First-principles data

DFT-r2SCAN run on YbAl2 in Fd-3m finished: mean atoms-in-molecules (AIM) charge on Yb = 1.19 e, mean atoms-in-molecules (AIM) charge on Al = -0.60 e
r2SCAN+rVV10 run on Au2InBi2 intermetallic in No. 194 finished: mean atoms-in-molecules (AIM) charge on Au = -0.70 e, mean atoms-in-molecules (AIM) charge on In = 0.60 e, mean atoms-in-molecules (AIM) charge on Bi = 0.40 e
DFT-r2SCAN run on LaAgSi2 in P21/m finished: mean atoms-in-molecules (AIM) charge on La = 1.46 e, mean atoms-in-molecules (AIM) charge on Ag = -0.40 e, mean atoms-in-molecules (AIM) charge on Si = -0.53 e
DFT-r2SCAN run on CaAg6Al6 intermetallic in No. 71 finished: mean atoms-in-molecules (AIM) charge on Ca = 1.38 e, mean atoms-in-molecules (AIM) charge on Ag = -0.89 e, mean atoms-in-molecules (AIM) charge on Al = 0.66 e
r2SCAN+rVV10 run on Ag2GeF8 in No. 12 finished: mean atoms-in-molecules (AIM) charge on Ag = 1.33 e, mean atoms-in-molecules (AIM) charge on Ge = 2.81 e, mean atoms-in-molecules (AIM) charge on F = -0.68 e
r2SCAN+U run on barium titanium vanadium oxide Ba3Ti2VO8 in No. 164 finished: mean atoms-in-molecules (AIM) charge on Ba = 1.57 e, mean atoms-in-molecules (AIM) charge on Ti = 2.18 e, mean atoms-in-molecules (AIM) charge on V = 1.59 e, mean atoms-in-molecules (AIM) charge on O = -1.34 e
DFT-r2SCAN run on Ca2Mg2Cu intermetallic in No. 36 finished: mean atoms-in-molecules (AIM) charge on Ca = 1.22 e, mean atoms-in-molecules (AIM) charge on Mg = 0.17 e, mean atoms-in-molecules (AIM) charge on Cu = -2.79 e
DFT-r2SCAN run on Sr3AgSn3 intermetallic in No. 12 finished: mean atoms-in-molecules (AIM) charge on Sr = 1.36 e, mean atoms-in-molecules (AIM) charge on Ag = -0.65 e, mean atoms-in-molecules (AIM) charge on Sn = -1.14 e
DFT-r2SCAN run on SrNi2Ga2 intermetallic in No. 129 finished: mean atoms-in-molecules (AIM) charge on Sr = 1.36 e, mean atoms-in-molecules (AIM) charge on Ni = -0.58 e, mean atoms-in-molecules (AIM) charge on Ga = -0.10 e
DFT-r2SCAN run on yttrium hafnium phosphide Y2HfP3 in No. 139 finished: mean atoms-in-molecules (AIM) charge on Y = 1.79 e, mean atoms-in-molecules (AIM) charge on Hf = 1.91 e, mean atoms-in-molecules (AIM) charge on P = -1.83 e
DFT-r2SCAN run on Ni5Pt7 intermetallic in No. 47 finished: mean atoms-in-molecules (AIM) charge on Ni = 0.33 e, mean atoms-in-molecules (AIM) charge on Pt = -0.23 e
r2SCAN+rVV10 run on Rb5AgPoO2 in No. 123 finished: mean atoms-in-molecules (AIM) charge on Rb = 0.77 e, mean atoms-in-molecules (AIM) charge on Ag = 0.16 e, mean atoms-in-molecules (AIM) charge on Po = -1.43 e, mean atoms-in-molecules (AIM) charge on O = -1.28 e